{"formula": "tetragonal Ga₂Pd₂Y", "sg": "I4/mmm, No. 139", "xc": "r²SCAN", "unscreened free-carrier plasma energy ħω_p [eV]": 6.36, "lowest of the three principal unscreened plasma energies [eV]": 4.42, "ħω of the lowest plasmon [eV]": 12.72, "quasi-static Q_LSPR (−ε_1/ε_2) at 633 nm": 1.2, "solar absorptance of an opaque sample [%]": 29, "visible light transmittance of a 10 nm film [%]": 43}
{"formula": "orthorhombic TiSc₃As₄", "sg": "Cmmm, No. 65", "xc": "r²SCAN", "unscreened free-carrier plasma energy ħω_p [eV]": 3.59, "lowest of the three principal unscreened plasma energies [eV]": 3.39, "ħω of the lowest plasmon [eV]": 17.83, "solar absorptance of an opaque sample [%]": 56, "visible light transmittance of a 10 nm film [%]": 30, "width of the energy range where the principal components of Re ε differ in sign [eV]": 0.00}
{"formula": "tetragonal Ga₂PdRhSr", "sg": "P4/nmm, No. 129", "xc": "r²SCAN", "unscreened free-carrier plasma energy ħω_p [eV]": 4.59, "lowest of the three principal unscreened plasma energies [eV]": 3.27, "ħω of the lowest plasmon [eV]": 12.00, "quasi-static Q_LSPR (−ε_1/ε_2) at 633 nm": 0.68, "solar absorptance of an opaque sample [%]": 33, "visible light transmittance of a 10 nm film [%]": 35}
{"formula": "rhombohedral Ir₅Rh₂La₂", "sg": "R-3m, No. 166", "xc": "r²SCAN", "unscreened free-carrier plasma energy ħω_p [eV]": 3.27, "lowest of the three principal unscreened plasma energies [eV]": 2.47, "quasi-static Q_LSPR (−ε_1/ε_2) at 633 nm": 0.29, "solar absorptance of an opaque sample [%]": 34, "visible light transmittance of a 10 nm film [%]": 15, "width of the energy range where the principal components of Re ε differ in sign [eV]": 0.00}
{"formula": "La3Ni2Ga3", "sg": "C2/m", "xc": "r²SCAN", "unscreened free-carrier plasma energy ħω_p [eV]": 2.30, "lowest of the three principal unscreened plasma energies [eV]": 2.16, "ħω of the lowest plasmon [eV]": 12.68, "quasi-static Q_LSPR (−ε_1/ε_2) at 633 nm": 0.12, "solar absorptance of an opaque sample [%]": 41, "visible light transmittance of a 10 nm film [%]": 23}
{"formula": "Lu3BC3", "sg": "Cmcm", "xc": "r²SCAN", "unscreened free-carrier plasma energy ħω_p [eV]": 2.08, "ħω of the lowest plasmon [eV]": 17.24, "solar absorptance of an opaque sample [%]": 65, "visible light transmittance of a 10 nm film [%]": 46, "width of the energy range where the principal components of Re ε differ in sign [eV]": 0.00, "average interband ε₂ between 800 and 2500 nm": 7.7}
{"formula": "Mg3IrPd2Sn3", "sg": "P-62m", "xc": "r²SCAN", "unscreened free-carrier plasma energy ħω_p [eV]": 4.37, "lowest of the three principal unscreened plasma energies [eV]": 4.19, "ħω of the lowest plasmon [eV]": 12.61, "quasi-static Q_LSPR (−ε_1/ε_2) at 633 nm": 0.36, "solar absorptance of an opaque sample [%]": 39, "visible light transmittance of a 10 nm film [%]": 30}
{"formula": "Mg8PdAg2", "sg": "C2/m", "xc": "r²SCAN", "unscreened free-carrier plasma energy ħω_p [eV]": 6.40, "lowest of the three principal unscreened plasma energies [eV]": 5.57, "ħω of the lowest plasmon [eV]": 10.17, "quasi-static Q_LSPR (−ε_1/ε_2) at 633 nm": 0.90, "solar absorptance of an opaque sample [%]": 20, "visible light transmittance of a 10 nm film [%]": 23}
{"formula": "tetragonal AlCu₈", "sg": "I4/mmm, No. 139", "xc": "r²SCAN", "unscreened free-carrier plasma energy ħω_p [eV]": 8.29, "lowest of the three principal unscreened plasma energies [eV]": 8.15, "ħω of the lowest plasmon [eV]": 11.12, "quasi-static Q_LSPR (−ε_1/ε_2) at 633 nm": 2.8, "solar absorptance of an opaque sample [%]": 18, "visible light transmittance of a 10 nm film [%]": 46}
{"formula": "cubic SnCuPd₂", "sg": "Fm-3m, No. 225", "xc": "r²SCAN", "unscreened free-carrier plasma energy ħω_p [eV]": 7.78, "ħω of the lowest plasmon [eV]": 12.68, "quasi-static Q_LSPR (−ε_1/ε_2) at 633 nm": 0.83, "solar absorptance of an opaque sample [%]": 28, "visible light transmittance of a 10 nm film [%]": 51, "average interband ε₂ between 800 and 2500 nm": 3.7}
{"formula": "orthorhombic Ga₄Pd₃Ca₂", "sg": "Fmmm, No. 69", "xc": "r²SCAN", "unscreened free-carrier plasma energy ħω_p [eV]": 4.58, "lowest of the three principal unscreened plasma energies [eV]": 3.24, "ħω of the lowest plasmon [eV]": 12.16, "quasi-static Q_LSPR (−ε_1/ε_2) at 633 nm": 0.81, "solar absorptance of an opaque sample [%]": 31, "visible light transmittance of a 10 nm film [%]": 30}
{"formula": "hexagonal Pt₁₃La₃B₂", "sg": "P6/mmm, No. 191", "xc": "r²SCAN", "unscreened free-carrier plasma energy ħω_p [eV]": 3.21, "lowest of the three principal unscreened plasma energies [eV]": 2.77, "ħω of the lowest plasmon [eV]": 12.11, "quasi-static Q_LSPR (−ε_1/ε_2) at 633 nm": 0.15, "solar absorptance of an opaque sample [%]": 38, "visible light transmittance of a 10 nm film [%]": 21}
{"formula": "tetragonal Rh₂HfSr", "sg": "P4/mmm, No. 123", "xc": "r²SCAN", "unscreened free-carrier plasma energy ħω_p [eV]": 4.36, "ħω of the lowest plasmon [eV]": 11.05, "quasi-static Q_LSPR (−ε_1/ε_2) at 633 nm": 0.21, "solar absorptance of an opaque sample [%]": 42, "visible light transmittance of a 10 nm film [%]": 37, "width of the energy range where the principal components of Re ε differ in sign [eV]": 0.00}
{"formula": "TiTeSe", "sg": "P21/m", "xc": "r2SCAN+rVV10", "unscreened free-carrier plasma energy ħω_p [eV]": 1.81, "lowest of the three principal unscreened plasma energies [eV]": 0.75, "ħω of the lowest plasmon [eV]": 18.63, "solar absorptance of an opaque sample [%]": 56, "visible light transmittance of a 10 nm film [%]": 51, "width of the energy range where the principal components of Re ε differ in sign [eV]": 0.00}
{"formula": "orthorhombic ordered ZnIn₀.₅Ga₀.₅", "sg": "Cmcm, No. 63", "xc": "r²SCAN", "unscreened free-carrier plasma energy ħω_p [eV]": 8.87, "lowest of the three principal unscreened plasma energies [eV]": 7.64, "ħω of the lowest plasmon [eV]": 12.08, "quasi-static Q_LSPR (−ε_1/ε_2) at 633 nm": 1.4, "solar absorptance of an opaque sample [%]": 14, "visible light transmittance of a 10 nm film [%]": 10}
{"formula": "monoclinic Sn₃GaIn", "sg": "P2₁/m, No. 11", "xc": "r²SCAN", "unscreened free-carrier plasma energy ħω_p [eV]": 5.94, "lowest of the three principal unscreened plasma energies [eV]": 5.26, "ħω of the lowest plasmon [eV]": 12.87, "quasi-static Q_LSPR (−ε_1/ε_2) at 633 nm": 1.1, "solar absorptance of an opaque sample [%]": 18, "visible light transmittance of a 10 nm film [%]": 13}
{"formula": "tetragonal Ga₃AuRu₂", "sg": "P4/mmm, No. 123", "xc": "r²SCAN", "unscreened free-carrier plasma energy ħω_p [eV]": 5.15, "lowest of the three principal unscreened plasma energies [eV]": 4.03, "ħω of the lowest plasmon [eV]": 18.89, "solar absorptance of an opaque sample [%]": 45, "visible light transmittance of a 10 nm film [%]": 28, "width of the energy range where the principal components of Re ε differ in sign [eV]": 0.00}
{"formula": "cubic RuNi₈S₈", "sg": "Fm-3m, No. 225", "xc": "r²SCAN", "unscreened free-carrier plasma energy ħω_p [eV]": 2.62, "ħω of the lowest plasmon [eV]": 4.35, "transparency bandwidth above the plasmon resonance [eV]": 0.00, "solar absorptance of an opaque sample [%]": 46, "visible light transmittance of a 10 nm film [%]": 21, "average interband ε₂ between 800 and 2500 nm": 21}
{"formula": "monoclinic Zr₂GaTe₄", "sg": "P2/m, No. 10", "xc": "r2SCAN+rVV10", "unscreened free-carrier plasma energy ħω_p [eV]": 2.82, "lowest of the three principal unscreened plasma energies [eV]": 1.65, "ħω of the lowest plasmon [eV]": 16.50, "solar absorptance of an opaque sample [%]": 61, "visible light transmittance of a 10 nm film [%]": 52, "width of the energy range where the principal components of Re ε differ in sign [eV]": 0.10}
{"formula": "La3Pt2Ag2Ge4", "sg": "Immm", "xc": "r²SCAN", "unscreened free-carrier plasma energy ħω_p [eV]": 3.66, "lowest of the three principal unscreened plasma energies [eV]": 3.01, "ħω of the lowest plasmon [eV]": 13.68, "solar absorptance of an opaque sample [%]": 49, "visible light transmittance of a 10 nm film [%]": 36, "width of the energy range where the principal components of Re ε differ in sign [eV]": 0.00}
{"formula": "tetragonal CuScY₂", "sg": "P4mm, No. 99", "xc": "r²SCAN", "unscreened free-carrier plasma energy ħω_p [eV]": 2.92, "lowest of the three principal unscreened plasma energies [eV]": 1.84, "ħω of the lowest plasmon [eV]": 12.18, "quasi-static Q_LSPR (−ε_1/ε_2) at 633 nm": 0.26, "solar absorptance of an opaque sample [%]": 43, "visible light transmittance of a 10 nm film [%]": 33}
{"formula": "orthorhombic AlSc₃B₄", "sg": "Pmmm, No. 47", "xc": "r²SCAN", "unscreened free-carrier plasma energy ħω_p [eV]": 3.94, "lowest of the three principal unscreened plasma energies [eV]": 3.36, "ħω of the lowest plasmon [eV]": 18.42, "solar absorptance of an opaque sample [%]": 51, "visible light transmittance of a 10 nm film [%]": 33, "width of the energy range where the principal components of Re ε differ in sign [eV]": 0.00}
{"formula": "ZrPd4Zn5", "sg": "P4/mmm", "xc": "r²SCAN", "unscreened free-carrier plasma energy ħω_p [eV]": 5.14, "lowest of the three principal unscreened plasma energies [eV]": 3.71, "ħω of the lowest plasmon [eV]": 12.59, "quasi-static Q_LSPR (−ε_1/ε_2) at 633 nm": 0.84, "solar absorptance of an opaque sample [%]": 32, "visible light transmittance of a 10 nm film [%]": 40}
{"formula": "cubic Zn₆Nb₆N", "sg": "Fd-3m, No. 227", "xc": "r²SCAN", "unscreened free-carrier plasma energy ħω_p [eV]": 2.28, "ħω of the lowest plasmon [eV]": 17.60, "solar absorptance of an opaque sample [%]": 41, "visible light transmittance of a 10 nm film [%]": 18, "average interband ε₂ between 800 and 2500 nm": 47}